Calculated properties

a collision-limit estimate on ωB97M-V//PBE0-D3(BJ) gives the gas-phase reaction GaMe2(acac) → GaMe2 + acac (acac: acetylacetonato) (remark: not checked against measurements) a log10 of an upper bound on the high-pressure rate constant in s⁻¹ at 200 °C of -29.2, a log10 of an upper bound on the high-pressure rate constant in s⁻¹ at 300 °C of -20.5 and a log10 of an upper bound on the high-pressure rate constant in s⁻¹ at 400 °C of -14.4. scalar-relativistic r2SCAN predicts that a free pair of neutral hydrogen and zinc atoms (lowest electronic state found, relative to the separated-atom limit) (remark: not checked against measurements) has an interatomic potential at 0.05 Å of 5920.5 eV, an interatomic potential at 0.07 Å of 3725.2 eV, an interatomic potential at 0.1 Å of 2193.7 eV, an interatomic potential at 0.125 Å of 1540.1 eV, an interatomic potential at 0.15 Å of 1132.5 eV and an interatomic potential at 0.2 Å of 660.1 eV. ωB97M-V/SMD//B3LYP-D4 with 12 explicit outer waters plus a DLPNO-CCSD(T) correction found without them predicts that the equilibrium [WOF5]⁻(aq) + H2O ⇌ [WOF5(OH)]²⁻(aq) + H⁺(aq) (remark: the same calculation in ωB97M-V/SMD missed its lab check; the method's mean absolute error on like measurements is 1.9 log units) has a pKa (25 °C) of 8.7. transition-state theory on optB88-vdW//r2SCAN+rVV10 gives bis(ethylcyclopentadienyl)ruthenium adsorbed on a full inhibitor layer of acetylacetone (enol) (bound by Hacac → C5H7O2* + ½ H2; 2.7 per nm²), less one molecule per cell, on bare copper(111) (1.48 nm² surface unit cell, gas-phase pressure of 10 Pa) (remark: not checked against measurements; the inhibitors move aside, over an unknown barrier; with estimated vibrations) a lg θeq for molecular adsorption at 250 °C, with no reactions considered of -4.4. rev-vdW-DF2 predicts that SiClI2(a) → SiI2(a) + Cl(a) on the (110) face of CsCl-prototype RuSi terminated by both Ru and Si (remark: not checked against measurements) has a reaction energy with each species adsorbed separately of 0.85 eV. transition-state theory on r2SCAN+rVV10 predicts that the reaction BuNH2 → C4H10N* + H* (by N-H scission; BuNH2 = butylamine) on bare Mo(110) (1.12 nm² cell, gas at 10 Pa) (remark: this method missed its lab check on sticking probabilities; with estimated vibrations) has a log₁₀ of the Arrhenius prefactor for the surface reaction starting from the adsorbed state, in s⁻¹, at 250 °C of 13.1 and a lg(k/s⁻¹) for the reaction starting from the adsorbed state, 250 °C of 7.2. a mean-field microkinetic model on RPBE//rev-vdW-DF2 (worse than guessing on published processes) gives thermal ALD of PtSi on Si-terminated PtSi(011) (axes b < a < c) from Pt(MeCp)(CH3)3, then SiH4, then H2 (doses: 10 Pa for 2 s then 100 Pa for 10 s then 100 Pa for 10 s, with 5 s purges) (remark: this model missed its lab check; growth from the precursor alone may be false; the model has no sink for the precursor's carbon, so any that stays limits growth; saturation is unsure, as dense layers rebuild the surface; no growth of PtSi; that may be false, as this functional puts deposition too far uphill) a net GPC (Pt, 400 °C) of 0.00 atoms/nm² and a net GPC (Si, 400 °C) of 0.00 atoms/nm². DD-r2SCAN gives the Nb_Ge defect in germanium (net magnetization 1 μB (q = 0), 2 μB (q = -1)) (remark: such values missed their lab check) an emission FWHM at 0 K for electron capture in charge state 0 of 0.05 eV. HSE06 on r2SCAN geometries predicts that an O atom (bonded to 1 In, 1 Ga and 2 Zn; 2.88 Å from the defect) at an O vacancy (charge +2; the missing O was bonded to 1 In, 2 Ga and 1 Zn; nearest metals In at 2.2 Å, Zn at 2.4 Å, Ga at 2.5 Å, Ga at 2.8 Å and In at 3.1 Å) in a-InGaZnO4 cooled at a rate of 3 × 10¹² K/s (remark: such values missed their lab check; a learned potential made the glass) has a ¹⁷O quadrupolar coupling constant C_Q of -1.78 MHz. r2SCAN-D4/SMD//B3LYP-D4 gives aqueous-phase scission of the silicon–tin bond in SiH3-SnH3 (a molecular model for SiGeSn) by the F⁻ ion (plus 3 explicit H2O, etchant conc. 1 M, proceeding associatively) (remark: this method missed its lab check) a G(reactant complex) − G(separated reactants) at 25 °C of 31.5 kJ/mol, a G(TS1) − G(separated reactants) for Si–F formation at 25 °C of 54.5 kJ/mol, a Gibbs energy change from the separated reactants to the first intermediate (adduct) at 25 °C of 27.9 kJ/mol, a free energy of intermediate 2, with the bond cleaved and a new group on the centre, relative to the isolated reactants at 25 °C of 20.9 kJ/mol, a relative free energy ΔG of the bond-cleaved intermediate Int3 bearing a new group on the centre at 25 °C (separated reactants taken as zero) of 19.8 kJ/mol and a G_rel of the 4th TS (H transfer, 25 °C, zero at separated reactants) of 52.1 kJ/mol. scalar-relativistic r2SCAN gives a free pair of neutral indium and mercury atoms (head-on impact, CM-frame energies, lowest electronic state obtained) (remark: not checked against measurements) a closest-approach distance at 1 eV of 2.269 Å, a closest-approach distance at 3 eV of 2.078 Å, a closest-approach distance at 10 eV of 1.822 Å, a closest-approach distance at 30 eV of 1.568 Å, a closest-approach distance at 100 eV of 1.283 Å and a closest-approach distance at 300 eV of 1.022 Å. HSE06 + Boltzmann transport with a constant relaxation time gives Ga1 La1 Mg1 (P-62m, no. 189) (r2SCAN-relaxed structure) (remark: the same calculation in r2SCAN missed its lab check on Hall coefficients for a constant mean free path; its Fermi surface is small, so slight doping could change this greatly; so anisotropic that a polycrystal's value can lie far from the mean) a weak-field ordinary Hall coefficient at 295 K with the magnetic field along the a axis of -210 ×10⁻¹⁰ m³/C, a low-field ordinary Hall coefficient RH at 295 K for B ∥ c of 286 ×10⁻¹⁰ m³/C and a directionally averaged low-field Hall coefficient R0 at T = 295 K of -44.4 ×10⁻¹⁰ m³/C. scalar-relativistic MP2 predicts that an isolated pair of neutral P and Os atoms (lowest electronic state found, relative to the separate atoms) (remark: not checked against measurements; lacks spin-orbit coupling, which matters here) has an interatomic potential at 1.5 Å of 5.962 eV, an interatomic potential at 1.6 Å of 0.890 eV, an interatomic potential at 1.8 Å of -3.040 eV and an interatomic potential at 2 Å of -4.402 eV. transition-state theory on RPBE//r2SCAN+rVV10 gives the reaction O-Hf(C5H5)2Cl* + H2O → O-Hf(C5H5)2(OH)* + HCl (co-reactant's ligand exchange; following O-H* + HfCp2Cl2 → O-Hf(C5H5)2Cl* + HCl; the grafted Hf is bonded to one O of the surface) on α-cristobalite SiO2(101) terminated by 4.9 non-geminal single silanol groups per nm² (in-plane supercell area 1.63 nm²) (remark: r2SCAN+rVV10 missed its lab check on barriers; a higher saddle may lie on the way; the products lie above the transition state) a log rate (base 10, s⁻¹ per free site) with the gas at 1 Torr as the initial state, at 100 °C of -8.3, a log rate (base 10, s⁻¹ per free site) with the gas at 1 Torr as the initial state, at 200 °C of -6.2, a log rate (base 10, s⁻¹ per free site) with the gas at 1 Torr as the initial state, at 300 °C of -4.8, a log rate (base 10, s⁻¹ per free site) with the gas at 1 Torr as the initial state, at 400 °C of -3.8, a log10 of the rate constant in s⁻¹ from the adsorbed state at 100 °C of -0.2 and a log10 of the rate constant in s⁻¹ from the adsorbed state at 200 °C of 2.5. HSE06 on r2SCAN geometries gives an In atom (bonded to 6 O at 2.06 to 2.39 Å) in a-InGaZnO (In:Ga:Zn = 3:1:2) (defect-free quenched configuration #7) (remark: such values missed their lab check, which had only other elements; a learned potential made the glass) a ¹¹⁵In C_Q of -278 MHz. HSE06 on r2SCAN+rVV10 geometries predicts that (La,Ge):Hf0.5Zr0.5O2, tetragonal P42/nmc, 12.5% La plus 6.25% Ge cation-site substitution with compensating vacancies on 3.12% of O sites (cell and ions relaxed to zero stress, single Hf13Zr13La4Ge2O62 SQS cell) (remark: not checked against measurements; the tetragonal cell is distorted, and is tetragonal only on average) has a theoretical electronic band gap (counting any defect levels) of 5.43 eV.